DFT results

r2SCAN meta-GGA gives Sc2Se2S in C2/m, No. 12 an E_form of -2.04 eV atom⁻¹. QSGW with the vertex gives CdAlSbTe in R3m, No. 160 a vertex-corrected QSGW band gap of 2.04 eV and a minimum vertical gap Eg,dir at the vertex-corrected QSGW level of 2.04 eV. r2SCAN+rVV10 gives chalcopyrite AgAlTe2 (110) a semilocal EA of 3.68 eV and a semilocal ionisation potential IP = E_vac − EV of 5.38 eV. DD-RSH-CAM with spin-orbit coupling gives MgTeO4 in P21/c, No. 14 a calculated E_gap of 5.02 eV.